Computed values

formula & space group & system & experiment & theory & remark & result \\
\hline
InGa$_4$N$_2$As$_3$ & R3m & (11-20) surface, 3.7 Å film & - & r2SCAN meta-GGA & - & E$_{vac}$ − E$_{CBM}$ 3.59 eV \\
Ga3Al4P3Sb4 & Cm & neutral Ga vacancy (next to 4 Sb), 42-atom cell & - & r2SCAN meta-GGA & - & computed largest energy gap near the Fermi level 0.491 eV; computed energy separation between the highest filled and lowest empty states 0.000 eV \\
Ta$_2$V$_3$Sn & P6$_3$/mmc & - & - & r2SCAN meta-GGA & - & formation energy -0.08 eV/atom \\
TaRh$_2$ & Cmcm & (001) surface, 9.7 Å film & - & PET-MAD-S 1.6 (machine-learned potential) & - & γ$_{surf}$ 2.65 J/m^2 \\
SrCaIrPtSn$_4$ & Amm2 & - & - & r2SCAN+SOC & - & computed band gap E$_g$ 0.00 eV \\
Cu$_4$Sn$_3$Bi & Pmm2 & Pb incorporated on the Bi sublattice, 1 in 4 & - & r2SCAN meta-GGA & - & unit cell dimension a 4.198 Å; b 5.053 Å; lattice constant c 7.282 Å; avg. dopant–NN distance (6 neighbors) 2.775 Å; change in average atomic volume -0.182 % \\
PuCl$_3$ (plutonium trichloride) & P6$_3$/m & - & - & optPBE-vdW & - & largest on-site spin moment 4.999 Bohr magnetons \\
C40 TiSi2 & P6222 & - & TiSi2 (orthorhombic, Fddd): formation enthalpy -42.9 kcal/mol, or -0.62 eV/atom & r2SCAN-L & doubtful: it includes the strain energy of another functional's geometry & formation energy -0.41 eV/atom \\
Ti$_4$RuNi$_3$ & P4/mmm & - & - & DFT (PBEsol) & - & N(E) within ~0.4 eV of E$_F$ 1.192 states/eV per atom \\
Zn$_2$Si & Fm-3m & - & - & DFT (PBEsol) & - & atomic volume 16.4 Å³/atom \\
Co$_4$NiAl$_5$ & P4/mmm & (110) surface, 8.0 Å film & - & HSE06 hybrid DFT & - & N(E) within ~0.2 eV of E$_F$ 0.289 states/eV per atom \\
YScTa$_2$O$_8$ & P2 & neutral missing Ta atom (site 2 of 2), 24-atom cell & - & DFT (PBEsol) & - & total spin magnetic moment of the cell 5 Bohr magnetons; largest on-site spin moment 1.135 Bohr magnetons \\
Ru$_2$Co$_3$Ni$_2$ & R3m & (11-20) surface, 6.4 Å film & - & r2SCAN meta-GGA & - & N(E) within ~0.2 eV of E$_F$ 1.059 states/eV per atom; DOS spin polarization near E$_F$ -37.15 %; largest on-site spin moment 2.127 Bohr magnetons \\
K2AuCoO4 & Amm2 & (010) surface, 6.6 Å film & - & DFT (PBEsol) & - & γ$_{surf}$ 0.22 J/m^2 \\
TaCrGaC & P-3m1 & Si incorporated on the C sublattice (next to 6 Cr), 1 in 8 & - & r2SCAN meta-GGA & doubtful: the cells may be in different spin or electronic states, so their differences needn't come from the stated change & N(E) within ~0.4 eV of E$_F$ 0.479 states/eV per atom \\
Pt3Au2Cu4 & C2/m & neutral Pt vacancy (next to 3 Au, 6 Cu and 3 Pt), 36-atom cell & - & r2SCAN meta-GGA & - & average displacement of first-nearest-neighbor atoms away from the defect site -0.044 Å; maximum host-atom displacement 0.126 Å \\